Calculated properties

formula & space group & functional & result \\
\hline
Mn$_{3}$PtO$_{6}$ & Cmmm & r²SCAN+U & magnetization M 1.1 μ_B/atom \\
KBeP & P6$_{3}$/mmc & r²SCAN+rVV10 & volume per atom 21 Å^3/atom \\
SrCrBi & P4/nmm & r²SCAN & magnetization M 0.0 μ_B/atom \\
NaCu$_{2}$SiO$_{4}$ & I$\bar{4}$2m & r²SCAN & calculated density 4.68 g/cm^3; energy relative to the most stable decomposition products 61 meV/atom; cohesive energy per atom 4.87 eV per atom; Fermi-level density of states 0.31 per eV per atom \\